Computed values

DFT (r2SCAN) predicts that VMoO5 in Cm has a mean local plus induced spin moment per V atom of 0.82 μB.
DFT (r2SCAN) predicts that InS5Sc7 in No. 63 has a number of electrons in occupied 3p states per S atom of 4.7 and an occupied S 3p band center relative to the Fermi level of -5.59 eV.
r2SCAN+rVV10 predicts that Li2RbS4Sb in No. 121 has a main component V_zz of the EFG tensor at Rb of 0.32 ×10²¹ V/m², an EFG asymmetry parameter η at the Rb site of 0.00, an abs(C_Q) for Rb of 1.05 MHz, a frequency of the uppermost Rb NQR line of 0.523 MHz, a main component V_zz of the EFG tensor at Li of 0.156 ×10²¹ V/m² and an EFG asymmetry parameter η at the Li site of 0.00.
DFT (r2SCAN) gives Al6Ca in No. 125 an electronic density of states at the Fermi level N(E_F) of 0.29 per eV per atom.
r2SCAN+rVV10 gives Cs2CeTm2S6 in C2/m a number of electrons in occupied 5p states per Cs atom of 6.0, a band center ε_5p − E_VBM of occupied Cs states of -7.55 eV, a number of electrons in occupied 5d states per Ce atom of 2.1, a number of electrons in occupied 4f states per Ce atom of 1.0, a band center ε_4f − E_VBM of occupied Ce states of -0.50 eV and a number of electrons in occupied 5d states per Tm atom of 1.8.
r2SCAN+rVV10 shifted to the HSE06 gap predicts that Hf2La2O5Te2 in No. 139 has an ordinary refractive index at 589 nm of 2.81 and a refractive index at 589 nm for light polarized along c of 2.62.
DFT (r2SCAN) predicts that Ge4Sr5 in No. 12 has an E_f of -0.66 eV per atom.
DFT (r2SCAN) gives CrGaRh2 in No. 123 a CIELAB lightness L* of 78, a redness (a*) of -1, a CIE b* of 4 and a CIELAB chroma C* of 4.
DFT (r2SCAN) predicts that LaPPt in No. 109 has a CIELAB lightness L* of 69, a redness (a*) of -2, a CIE b* of 0.00 and a CIELAB chroma C* of 2.
DFT (r2SCAN) gives W8Ru in I4/mmm a partial DOS of W 5d states at E_F per eV and W atom of 0.57 and a partial DOS of Ru 4d states at E_F per eV and Ru atom of 1.10.
DFT (r2SCAN) predicts that Ga2Rh3Sc2 in No. 12 has a number of electrons in occupied 3d states per Sc atom of 1.7, an occupied Sc 3d band center relative to the Fermi level of -2.52 eV, a number of electrons in occupied 4d states per Rh atom of 8.4, an occupied Rh 4d band center relative to the Fermi level of -2.65 eV, a number of electrons in occupied 4s states per Ga atom of 1.1 and an occupied Ga 4s band center relative to the Fermi level of -7.11 eV.
DFT (r2SCAN) gives AlMnRuSc in No. 216 an average partial charge on scandium by Bader partitioning of 1.43 e, an average partial charge on manganese by Bader partitioning of -0.23 e, an average partial charge on ruthenium by Bader partitioning of -2.26 e and an average partial charge on aluminum by Bader partitioning of 1.06 e.
DFT (r2SCAN) predicts that AgGa2Sc in No. 62 has a number of electrons in occupied 3d states per Sc atom of 1.9, an occupied Sc 3d band center relative to the Fermi level of -2.29 eV, a number of electrons in occupied 4d states per Ag atom of 9.7, an occupied Ag 4d band center relative to the Fermi level of -5.90 eV, a number of electrons in occupied 4s states per Ga atom of 1.1 and an occupied Ga 4s band center relative to the Fermi level of -7.35 eV.
DFT (r2SCAN) predicts that Cu4Hf3Si4 in No. 71 has a σ_abs/V for a small spherical nanoparticle in water at λ = 400–700 nm of 14 μm²/μm³ and a σ_abs/V for a small spherical nanoparticle in water at λ = 700–1350 nm of 6.3 μm²/μm³.
DFT (r2SCAN) gives D022 titanium trialuminide a mean atomic volume of 15.7 Å3/atom.
DFT (r2SCAN) gives CoFeGd2Si2 in No. 115 an average Bader volume per Gd atom of 19.5 Å^3, an average Bader volume per Fe atom of 13.4 Å^3, an average Bader volume per Co atom of 13.6 Å^3 and an average Bader volume per Si atom of 21.0 Å^3.
r2SCAN+U gives Rb4Fe2O5 in C2/c an E_f of -1.66 eV per atom.
DFT (r2SCAN) predicts that NbRhPd2 in P4/mmm has a number of electrons in occupied 4d states per Nb atom of 4.0, an occupied Nb 4d band center relative to the Fermi level of -3.70 eV, a number of electrons in occupied 4d states per Rh atom of 8.3, an occupied Rh 4d band center relative to the Fermi level of -3.13 eV, a number of electrons in occupied 4d states per Pd atom of 9.2 and an occupied Pd 4d band center relative to the Fermi level of -3.92 eV.
r2SCAN+rVV10 predicts that K2ZrI2Br4 in C2/m has an abs(C_Q) for Zr of 15.8 MHz, a frequency of the uppermost Zr NQR line of 4.72 MHz, a main component V_zz of the EFG tensor at I of 19.3 ×10²¹ V/m², an EFG asymmetry parameter η at the I site of 0.07, an abs(C_Q) for I of 321 MHz and a frequency of the uppermost I NQR line of 96.3 MHz.
DFT (r2SCAN) gives Ti4C3P in P63/mmc a R at λ = 450 nm of 48 %, a R at λ = 550 nm of 47 %, a R at λ = 633 nm of 47 % and a R at λ = 650 nm of 47 %.
DFT (r2SCAN) gives AlIr2Mg2NiZr3 in No. 38 (remark: metallic, and in good metals electrons carry most of the heat) a B/G ratio of 3.06, a longitudinal sound velocity of 4.76 km/s, a v_t of 2.27 km/s, a mean sound velocity v_m of 2.55 km/s, a T_Debye of 292 K and an amorphous limit of the lattice thermal conductivity of 0.76 W/m-K.
DFT (r2SCAN) gives DyCd in Pm-3m a real part of the dielectric function at 633 nm of 0.32 and an imaginary part of the dielectric function at 633 nm of 17.
DFT (r2SCAN) gives CRh3Zn in No. 221 a partial DOS of Rh 4d states at E_F per eV and Rh atom of 1.07, a partial DOS of Zn 3d states at E_F per eV and Zn atom of 0.005 and a partial DOS of C 2p states at E_F per eV and C atom of 0.029.
r2SCAN+rVV10 predicts that PaRb3S4 in No. 65 has a hole eff. mass (c direction) of 1.1 m_0, a hole effective mass along the b axis of 1.2 m_0 and an effective hole mass parallel to a of 1.8 m_0.